Simulation summary

the reaction Rh(hfac)(CO)₂* → Rh(CF₃C(O)CC(CF₃)O)(CO)₂* + H* on Rh(111) precovered with 11.4 Al per nm² (1.57 nm² cell, hfac: hexafluoroacetylacetonate) was studied in harmonic transition-state theory on r2SCAN+rVV10//rev-vdW-DF2 (remark: the same calculation in rev-vdW-DF2 missed its lab check on clean surfaces' barriers; the surface itself rearranges; it may split as it lands; the layer has a lower arrangement that the search missed; the layer rearranges into a higher form than its reference, and a lower one may exist; the search may have missed a lower arrangement of the layer; the slab's lower magnetic state isn't used; may be too fast, as any rise to the separated fragments isn't counted), where its log10 of the forward rate constant in s⁻¹ (200 °C) equals -9.2, its log10 of the forward rate constant in s⁻¹ (300 °C) equals -5.3 and its log10 of the forward rate constant in s⁻¹ (400 °C) equals -2.6.